With r2SCAN, we obtain for Ba1 Ir2 Sn4 [Pnma, No. 62] a plasma frequency ωp of 3.28 eV, a root-mean-square Fermi velocity of 5.46 ×10⁵ m/s, an interconnect figure of merit ρλ of 25.9 ×10⁻¹⁶ Ω m², a minimum unscreened plasma frequency of 1.82 eV, a largest intraband plasma frequency of 5.01 eV and a ρλ along the most favorable axis of 11.4 ×10⁻¹⁶ Ω m².